DFT-r2SCAN predicts that rubidium rhodium phosphide (Rb2Rh4P3) (#139) has a mass per unit volume of 5.18 g/cm^3, an energy above the lowest-energy combination of other phases of 32 meV/atom, an atomisation energy per atom of 4.44 eV atom⁻¹ and a density of states at the Fermi energy of 0.58 per eV per atom.
DFT-r2SCAN gives rock-salt MgS (Fm-3m) a mass per unit volume of 2.65 g/cm^3 and an energy above the lowest-energy combination of other phases of -846 meV/atom. Experimentally, MgS (Fm-3m) has a density of 2.68 g/cm³ (pycnometry).